| crystal | functional | remark | log10 kf(200 °C) in s⁻¹ | log10 kf(300 °C) in s⁻¹ | log10 kf(400 °C) in s⁻¹ | log10(k_rev/s⁻¹) at 300 °C, per site at unit coverages | log10 γ at 300 °C, γ = reaction probability per gas-surface collision |
|---|---|---|---|---|---|---|---|
| SiCl₃OCH(CH₃)₂* fragmentation step giving CH₃CH(CH₃)O* + SiCl₃* on a Ti₅Si₃(0001) slab with an Si/Ti mixed termination | harmonic transition-state theory on RPBE//rev-vdW-DF2 | the program warned about an electronic state; only an estimate, as no saddle converged | 4.1 | 5.7 | 6.8 | -8.7 | -5.7 |